Simulation summary

[r2SCAN+D3(BJ)] LaOI (lanthanum oxyiodide) [P4/nmm, no. 129] (remark: without LO-TO splitting): top optical phonon = 462 cm-1
[HSE06] Ga2RhMg3 [Immm, no. 71], +1% uniaxial strain along [100] (remark: doubtful: it relaxed to a cell whose proportions differ from the given one's by over 8%; without LO-TO splitting): top optical phonon = 289 cm-1
[LAK] PbAlO3 [P-31m, no. 162] (remark: doubtful: it includes the strain energy of another functional's geometry): energy of formation = -2.09 eV/atom
[r²SCAN] InAgSO5 [C2/c, no. 15]: energy of formation = -1.33 eV/atom
[TASK] Li6AsSb [P-6m2, no. 187]: mean electron mass = 0.30 m_e
[SevenNet-0 (machine-learned potential)] In2ZnCu2Se5 [Cm, no. 8]: shear modulus (Hill average) = 15.77 GPa, Young's modulus (Hill average) = 42.78 GPa, highest zone-centre vibration of the computed cell = 204.3 cm⁻¹, Poisson's ratio (Hill average) = 0.356, longitudinal speed of sound in a polycrystal = 3.616 km/s, transverse speed of sound in a polycrystal = 1.710 km/s
[rev-vdW-DF2] Zr2C (dizirconium carbide) [P-31m, no. 162] (remark: doubtful: it includes the strain energy of another functional's geometry): energy of formation = -0.59 eV/atom
[LDA] PbGeSi2O8 [Immm, no. 71]: mean electron mass = 0.27 m_e
[r2SCANh] AuBiOSe [P4/nmm]: theoretical band gap = 0.78 eV
[HSE06] CsCuO [Cmcm]: theoretical smallest direct gap = 2.463 eV
[r²SCAN] CuAl2Se3Cl [Cm]: volume = 24.1 Å³/atom
[M06-SX] PbSnSeTe [P63mc, no. 186], on the lattice of SnCdSeTe: theoretical band gap = 0.00 eV
[PBEsol] AlIn3P3As [Amm2, no. 38], +1.2% biaxial strain in the (010) plane (remark: doubtful): mean electronic relative permittivity = 11.18, long-wavelength refractive index (mean over directions) = 3.344
[LDA] SnAl4SiTe2 [I-4, no. 82]: hole mass (harmonic mean over directions) = 0.214 m_e, shear modulus (Hill average) = 29.16 GPa, Young's modulus (Hill average) = 73.98 GPa, elastic constant C11 = 79.64 GPa, elastic constant C12 = 40.76 GPa
[PBEsol] Y3Sc2InN6 [P3m1] (remark: doubtful): static permittivity = 64.5
[LDA] In2GeS [I-42d, no. 122]: volume = 26.7 Å³/atom
[LDA] BiLiSr [P63/mmc, no. 194]: mean electron mass = 0.34 m_e
[MACE-MPA-0 (machine-learned potential)] Nb5Ag [Cmmm], -1.5% uniaxial strain along [100] (remark: without LO-TO splitting): top optical phonon = 202 cm-1
[HSE06] AlNbO4 (aluminum niobate) [I-4m2, no. 119], +2% biaxial strain in the (001) plane, other dimensions held: theoretical band gap = 3.11 eV
[SCAN] AlZnZr2 [Pmmm, no. 47]: density of states within about 0.2 eV of the Fermi level = 0.620 states/eV per atom, mean Fermi velocity = 3.863 10⁵ m/s
[r²SCAN] Zr3AgZn2 [P4/mmm], -0.8% biaxial strain in the (001) plane (remark: without LO-TO splitting): top optical phonon = 187 cm-1
[TASK] TiAg2BeS4 [I-42m, no. 121], -3% uniaxial strain along [100], other dimensions held (remark: doubtful: the differences between the cells may be largely numerical noise or rounding): theoretical smallest direct gap = 1.679 eV
[PBEsol] CdZn2Se3 [P31m]: lowest optical phonon at the zone centre (negative if imaginary) = 43.31 cm⁻¹, mean lattice thermal conductivity at 300 K = 5.826 W/(m K), lattice thermal conductivity across the c axis at 300 K = 5.667 W/(m K), lattice thermal conductivity along the c axis at 300 K = 6.145 W/(m K), mean lattice thermal conductivity at 300 K with a single isotope of each element = 5.949 W/(m K)
[LDA] ZnPb2MgSe4 [P-42m, no. 111] (remark: doubtful: it includes the strain energy of another functional's geometry): energy of formation = -0.51 eV/atom
[r²SCAN] Ti2SeS [Imma, no. 74], on the lattice of Zr2SeS: lowest optical phonon at the zone centre (negative if imaginary) = -114.7 cm⁻¹
[MACE-MPA-0 (machine-learned potential)] AlNO4 [P21, no. 4]: lowest optical phonon at the zone centre (negative if imaginary) = 55.60 cm⁻¹
[AM05] AuCs5Br4 [I4/mmm, no. 139] (remark: doubtful: it includes the strain energy of another functional's geometry): energy of formation = -1.49 eV/atom
[PBEsol+DMFT] CuMgO2 [Cmme, no. 67], +3% uniaxial strain along [010], other dimensions held: largest lasting moment of a d shell in the paramagnet = 0.879 μB, largest instantaneous moment of a d shell = 0.944 μB
[PBEsol] full-Heusler AlCo2Mn: lowest optical phonon at the zone centre (negative if imaginary) = 246.2 cm⁻¹
[HSE06] Bi2AuRuO6 [R3, no. 146] (remark: doubtful): volume = 14.5 Å³/atom
[r²SCAN] PbTe [P63/mmc], -0.8% uniaxial strain along [11-20]: energy relative to the unstrained cell = 0.275 meV/atom, uniaxial stress, positive in tension = -0.310 GPa
[WC] CrGaV2O8 [C2/m]: largest spin moment on one atom = 2.690 μB